Simulation summary

anti-Ruddlesden–Popper Ca4As2O
functional: DD-r²SCANH
calculated smallest direct gap: 2.481 eV

SbGa2NAs2 in Imm2, no. 44
functional: MACE-MPA-0 (machine-learned potential)
atomic volume: 21.5 Å3/atom

Rh4CuAl5 in P4/mmm, +2.4% biaxial strain in the (001) plane
functional: SOGGA11
remark: doubtful
density of states N(E) averaged over approximately E_F ± 0.2 eV: 0.382 states/eV per atom

argyrodite-type Li6PSe5Cl
functional: GGA-PBEsol
lowest zone-centre optic mode frequency (negative when imaginary): -178.4 cm⁻¹
signed birefringence (n_ε − n_ω): 0.000

Zn4S2SeTe in P3m1, +2% uniaxial strain along [0001]
functional: HSE06@PBE
calculated smallest direct gap: 0.945 eV

TaBAsO in P4/nmm
functional: SCAN+rVV10
atomic volume: 12.7 Å3/atom

MgCuAgI4 in Ama2, no. 40
functional: HSE06
heat of formation: -0.79 eV atom⁻¹

ordered Mg0.4Cd0.6S in I-4m2, no. 119
functional: GGA-PBEsol
arithmetic mean of the Voigt and Reuss shear moduli: 17.70 GPa
Young's modulus E in the Hill approximation: 48.31 GPa
C11: 90.29 GPa
C12: 37.37 GPa
C13: 52.93 GPa

Y4Al5Zn in Amm2, no. 38, +1% uniaxial strain along [100]
functional: GGA-PBEsol
atomic volume: 21.7 Å3/atom

Mg3Be2Se4Te in R3m
functional: HSE06
atomic volume: 23.7 Å3/atom

CrInTe4 in P2/m, -1.5% uniaxial strain along [010]
functional: PBEsol+DMFT
largest persistent d-electron local moment in the paramagnet: 3.016 μ_B
highest instantaneous on-site magnetic moment of the d electrons: 3.299 μ_B

Pb2ZrTiO6 in P4/mmm, no. 123
functional: AM05+U
remark: doubtful
electron band mass: 0.83 mₑ

Ca3Sn2O7 in I4/mmm
functional: G0W0+BSE
refractive index at λ = 589 nm from the Bethe–Salpeter equation: 1.903

MgCu2TiSe4 in I-4, no. 82
functional: HSE06
D_calc: 4.634 g/cm3
average nearest-neighbor distance: 2.433 Å
lattice parameter along the a axis: 5.696 Å
lattice constant c: 11.38 Å
⟨d⟩ from the Se site to its 4 NNs: 2.467 Å

Ti3MoAl2 in P4/mmm, no. 123
functional: r²SCAN-L
density of states N(E) averaged over approximately E_F ± 0.2 eV: 0.663 states/eV per atom

MgZn2HgSe4 in Fmm2, no. 42
functional: HSE06
atomic volume: 25.4 Å3/atom